- Cu2HgZrSe2Te2 [Fmm2], +2% biaxial strain in the (100) plane, other dimensions held: r²SCAN strain energy per atom 8.055 meV/atom, average in-plane normal stress (+ tensile, − compressive) 2.260 GPa
- Cd$_2$OS [No. 156], at 0.5 GPa: optPBE-vdW (remark: without LO-TO splitting) highest optical phonon frequency at Γ 396 1/cm
- GaInO$_3$ [No. 36]: HSE06+D3(BJ) softest optical mode frequency at q = 0 (negative if unstable) 73.48 1/cm
- GaCsSe$_2$-mC16, on the lattice of CsAlSe2: evGW@r2SCAN theoretical E$_g$^dir 4.769 eV
- Sr2MgN6C6O6 [R-3]: HSE06+BSE ground-state direct-exciton binding energy 1.596 eV, lowest bright exciton energy 4.393 eV, BSE refractive index at 589 nm 1.946
- TiFe4Au [F-43m]: GGA-PBEsol (remark: doubtful) C$_{44}$ 125.0 GPa, highest spin moment of any atom 1.837 μB, isotropic Poisson ratio (VRH) 0.278, longitudinal wave velocity of the polycrystalline aggregate 5.652 km s⁻¹, transverse elastic wave velocity in the polycrystal 3.133 km s⁻¹, Debye temperature from elastic constants 448.8 K
- Mo2IrRh [P4/mmm]: HSE average volume per atom 14 Å^3/atom
- Ti3MoC3N [Amm2]: SevenNet-l3i5 (machine-learned potential) average volume per atom 10 Å^3/atom
- MgZn2Sc2O6 [R3m]: GGA-PBEsol softest optical mode frequency at q = 0 (negative if unstable) 68.48 1/cm, average ε$_∞$ 4.222, mean long-wavelength refractive index 2.055, double refraction (n$_e$ − n$_o$) -0.045
- AlNi$_2$Sc [No. 123]: PET-OMat-S (machine-learned potential) average volume per atom 14 Å^3/atom
- Cr3Si-type RhNb$_3$, +2% biaxial strain in the (111) plane, other dimensions held: HSE softest optical mode frequency at q = 0 (negative if unstable) 103.4 1/cm
- AlSc$_3$N$_4$ [No. 65], -1.5% biaxial strain in the (001) plane: HSE theoretical band gap E$_g$ 1.2 eV
- HfPtSe3Te [P3m1], +1.5% biaxial strain in the (0001) plane, other dimensions held: rVV10 softest optical mode frequency at q = 0 (negative if unstable) 21.06 1/cm
- Sr2YS3 [P-3m1], on the lattice of Ca2YS3: HSE theoretical band gap E$_g$ 0.0 eV
- Zn$_3$MgO$_4$ [No. 65], -3.6% uniaxial strain along [100]: rigid-ion Morse (force field) strain energy per atom 11.38 meV/atom, uniaxial stress (tension positive) -11.34 GPa
- SnV$_2$ [No. 139]: DFT-LDA (remark: without LO-TO splitting) highest optical phonon frequency at Γ 293 1/cm